Computed values

[HSE06 on r2SCAN geometries] carborundum in P6₃mc, no. 186, Si-site B impurity at the basal 90° Shockley partial dislocation with C core, 4H polytype, Burgers vector 1/3⟨1-100⟩, line along ⟨11-20⟩, glide plane (0001), core structure: glide set, with the single-period reconstruction, one defect per 12.3 Å of line (remark: the same calculation in r2SCAN missed its lab check in Si): defect–dislocation interaction energy, attraction counted as positive, Fermi energy 0.51 eV above the valence band edge = 1.67 eV, defect–dislocation interaction energy, attraction counted as positive, Fermi energy 2.61 eV above the valence band edge = 0.52 eV